DFT results

Crystal	Space group	System	Method	Result
Co4N	Pm-3m	+1.6% (001) biaxial strain	SevenNet-l3i5 (machine-learned potential)	lowest optical phonon frequency at Γ (imaginary shown as negative) 84.06 cm⁻¹
ScAlWO6	P-31c	-	DFT (PBEsol)	lowest optical phonon frequency at Γ (imaginary shown as negative) 46.27 cm⁻¹; average high-frequency dielectric constant 5.395; polarization-averaged long-wavelength refractive index 2.323; birefringence Δn (ne − no) -0.240
NbPtGa	F-43m	-	DFT (PBEsol)	lowest optical phonon frequency at Γ (imaginary shown as negative) 190.2 cm⁻¹; orientation-averaged phonon thermal conductivity at 300 K 26.08 W m⁻¹ K⁻¹; directionally averaged lattice thermal conductivity at 300 K without isotope scattering 26.59 W m⁻¹ K⁻¹
RbMgInCl6	P312	-	PET-OMAD-S (machine-learned potential)	lowest optical phonon frequency at Γ (imaginary shown as negative) 51.44 cm⁻¹